Calculated properties

## ZnBa$_{3}$Si$_{2}$ (space group P2$_{1}$/c)
HSE06 results
atomic volume: 37.9 A^3/atom

## Au$_{2}$PtBa$_{2}$ (space group Cmcm), (010)-oriented surface
r2SCAN results
γ$_{surf}$: 0.40 J/m2

## Ga$_{4}$PtCs$_{6}$S$_{10}$ (space group P-1), (01-1)-oriented surface
r2SCAN results
ionisation energy: 3.48 eV

## ZrYSb (space group I4/mmm)
r2SCAN results
atomic volume: 25.4 A^3/atom

## TlCd$_{7}$P$_{16}$ (space group P1)
r2SCANh results
atomic volume: 23.6 A^3/atom

## InBa$_{2}$As$_{2}$F (space group P4$_{2}$/mcm)
r2SCAN+rVV10 results
formation energy per atom: -1.84 eV/atom

## In2V3Cl8 (space group R-3m)
r2SCAN+rVV10 results
atomic volume: 26.4 A^3/atom

## Cu2Nb4O11 (space group P1)
HSE06 results
theoretical direct gap E$_{g}$^dir: 2.14 eV

## M'-type lutetium tantalate
HSE06 results
theoretical direct gap E$_{g}$^dir: 6.11 eV

## MnCo4Al5 (space group R-3m)
r2SCAN results
largest local moment: 3.12 Bohr magnetons
magnetization: 0.10 T
magnitude of the spin polarisation P at the Fermi energy: 38 %
E(lowest non-FM order) − E(FM): 5 meV per magnetic atom

## Cs5Ba4Nb4O16 (space group P-1)
r2SCAN+rVV10 results
formation energy per atom: -2.73 eV/atom

## Rb3SnBr6 (space group R-3), (01-12) surface
r2SCAN+rVV10 results
remark: about 0.5 eV more on a face of like energy
electron affinity χ from a semilocal functional: 4.13 eV
depth of the valence band maximum below the vacuum level in semilocal DFT: 4.66 eV

## InTlF$_{4}$ (space group C2/c)
r2SCAN results
hole self-trapping energy: 0.81 eV
single-particle level of the hole polaron measured from the VBM: 2.19 eV

## CrSiTeO$_{8}$ (space group C222$_{1}$)
r2SCAN results
formation energy per atom: -1.74 eV/atom

## Al$_{4}$RhBa (space group Pmma)
r2SCAN results
ρ: 4.47 g/cm3
energy above the convex hull of competing phases: 14 meV/atom
cohesive energy: 4.22 eV/atom
D(E$_{F}$): 0.32 per eV per atom

## VS3 (space group P21/m)
r2SCAN+rVV10 results
atomic volume: 17.8 A^3/atom

## CsRbCa2TiTa2O10 (space group P21)
r2SCAN results
atomic volume: 14.2 A^3/atom

## triclinic Mg2Tc(BF4)6 (space group P-1, No. 2)
r2SCAN+rVV10 results
remark: the magnetic order is undecided
largest local moment: 3.58 Bohr magnetons
magnetization: 0.16 T
E(lowest non-FM order) − E(FM): 0.0 meV per magnetic atom

## distrontium ruthenate (space group Pbam)
a learned potential, on slabs that it relaxed and DFT didn't results
weighted surface energy ⟨γ⟩ from the Wulff construction (slabs optimised with an ML potential, not with DFT): 0.99 J/m2
surface area share of the dominant form in the equilibrium morphology (slabs relaxed by ML potential, not DFT): 52 %
equilibrium crystal shape (ECS) flatness (slabs relaxed by ML potential, not DFT): 1.01
elongation of the equilibrium crystal shape from slabs relaxed with a machine-learned potential rather than DFT: 1.75
Wulff shape sphericity (MLIP-relaxed slabs, no DFT relaxation): 0.88

## Ni$_{3}$Fe (space group Cmmm)
r2SCAN results
bulk modulus B: 208 GPa

## NiZnCuTeO$_{6}$ (space group Ibca)
r2SCAN results
shear modulus G: 68 GPa
Young's modulus of elasticity: 180 GPa

## P15S2 (space group Pc)
r2SCAN+rVV10 results
sliding energy barrier: 0.73 meV/Å^2

## tin (space group P6/mmm)
r2SCAN+rVV10 results
ρ: 7.29 g/cm3
energy above the convex hull of competing phases: 79 meV/atom
cohesive energy: 3.39 eV/atom
D(E$_{F}$): 0.46 per eV per atom
lab value: Sn (I41/amd): cohesive energy 3.12 eV per atom (heats of formation); Sn (white tin (tetragonal), I41/amd): density 7.31 g/cm³

## Pd$_{4}$Se (space group P-42$_{1}$c)
r2SCAN results
ρ: 10.59 g/cm3
energy above the convex hull of competing phases: -8 meV/atom
cohesive energy: 3.96 eV/atom
D(E$_{F}$): 0.45 per eV per atom
lab value: density 10.74 g/cm³ (pycnometry)